{"compound": "otherwise bare Si(001)-(2×1)", "system": "reaction Cl* + H* → HCl(g) (recombinative desorption) at facing atoms of two dimer rows (Si-Cl and Si-H), cell cross-section 2.36 nm² parallel to the surface", "method": "transition-state theory on RPBE//r2SCAN+rVV10", "remark": "r2SCAN+rVV10 missed its lab check on barriers; a spin crossing wasn't calculated; a state with two lone dangling bonds may have a lower, spin-polarized form; the products lie above the transition state", "log10 of the rate constant in s⁻¹ at 400 °C": -0.3, "log10 of the rate constant in s⁻¹ at 600 °C": 2.9, "log10 of the rate constant in s⁻¹ at 800 °C": 4.9, "log10 of the rate constant in s⁻¹ at 1000 °C": 6.4}
{"compound": "otherwise H-covered Si(111)", "system": "reaction Cl* + H* → HCl(g) (recombinative desorption) at two neighbouring top atoms (Ge-Cl and Ge-H), 1.15 nm² cell", "method": "transition-state theory on RPBE//r2SCAN+rVV10", "remark": "r2SCAN+rVV10 missed its lab check on barriers; a state with two lone dangling bonds may have a lower, spin-polarized form; the products lie above the transition state; the saddle may be that of another motion", "log10 of the rate constant in s⁻¹ at 400 °C": 0.1, "log10 of the rate constant in s⁻¹ at 600 °C": 3.4, "log10 of the rate constant in s⁻¹ at 800 °C": 5.5, "log10 of the rate constant in s⁻¹ at 1000 °C": 6.9}
{"compound": "α-cristobalite SiO₂(101) surface with 4.9 single silanols/nm²", "system": "etch step (*O)3SiF + H2O(g) + H2O(g) → (*O)2SiF(OH) + *OH + H2O(g) (H2O breaking the Si-O back bond, with a second H2O as the proton's relay), computational cell spanning 1.63 nm² in the surface plane", "method": "transition-state theory on HSE06-D3(BJ)//r2SCAN+rVV10 with a CCSD(T) cluster correction", "remark": "r2SCAN+rVV10 missed its lab check on barriers; the products lie above the transition state", "log10(k/s⁻¹) for barrier crossing from the adsorbed state at 25 °C": -14.9, "log10(k/s⁻¹) for barrier crossing from the adsorbed state at 250 °C": -3.9, "log10(k/s⁻¹) for barrier crossing from the adsorbed state at 600 °C": 1.9}